DFT results

| crystal | space group | case | theory | result |
|---|---|---|---|---|
| RbC2N3 | R3 | without spin polarization | DFT-r2SCAN | bulk modulus 57 GPa |
| TiMn4ZnGa2 | I41/amd | - | DFT-r2SCAN | magnetic moment 1.5 μB per atom |
| (PH3Cl)(ICl2) | P1 | - | r2SCAN+D4 | density 2.64 g/cm³; energy above competing phases 95 meV/atom |
| CaFeSiO5 | C2/c | - | DFT-r2SCAN | magnetic moment 0.0 μB per atom |
| Li2BeOF2 | R3m | - | PBE0 | formation energy -3.0 eV per atom |
| HfNiRhSi | P63mc | - | DFT-PBE | magnetic moment 0.0 μB per atom |
| Rb2Hg(TeO3)2 | R-3m | - | DFT-HSE06 | computed least direct gap 3.82 eV |
| K3HS | P21/m | - | r2SCAN+rVV10 | computed band gap 2.5 eV |